Calculated properties

PBEsol predicts that PbSi₂N₄ (space group #6) has a mean distance from Pb to its 4 nearest neighbours of 2.121 Å.
PBE gives PbSrLi₂N₂ (space group #69) a mean distance from Pb to its 4 nearest neighbours of 2.667 Å.